r2SCAN on r2SCAN+rVV10 geometries predicts that a surface W atom (bonded to 10 W, and to Cl and Mo of the adsorbate; level with the adsorbate-free surface's top heavy atom; one of 2 alike) beside reacted MoO2Cl2 (split into ClMoO2 (on W) and Cl (on W)) on clean W(110) surface (surface coverage 0.88 nm⁻²) (remark: other products may be lower) has a W Bader charge (ground state) of 0.12 e, a Bader charge on W in the core-hole state, including the charge of the hole of -0.47 e and a spread of the W 4f7/2 initial-state shifts across like atoms (highest minus lowest) of 0.29 eV.